Calculations on orthorhombic tridymite (SiO2) (space group C2221, No. 20) (pressurized to 4.5 GPa) with HSE06+BSE yield a ground-state direct-exciton binding energy of 1.277 eV and an index of refraction at 589 nm (excitons included) of 1.620. As measured, SiO2 (quartz, P3121) at ambient pressure has a refractive index of 1.54 (natural). As measured, SiO2 (α-quartz, P3121) at ambient pressure has an exciton binding energy of 0.6 eV (single crystal, approximate, absorption edge minus first exciton peak).

With HSE06+BSE, we obtain for BaMgS2O8 (space group R-3, No. 148) (ε_biax = +1.2% in the (10-10) plane) a ground-state direct-exciton binding energy of 1.145 eV, an optical gap (lowest bright exciton) of 6.960 eV and an index of refraction at 589 nm (excitons included) of 1.705.

With HSE06+BSE, we obtain for TlAsF4 (space group C2, No. 5) a ground-state direct-exciton binding energy of 1.380 eV, an optical gap (lowest bright exciton) of 4.435 eV and an index of refraction at 589 nm (excitons included) of 1.879.

Calculations on NS (space group P21/c, No. 14) with HSE06+BSE (remark: doubtful: a label or description may not fit the structure that was computed) yield a ground-state direct-exciton binding energy of 1.726 eV.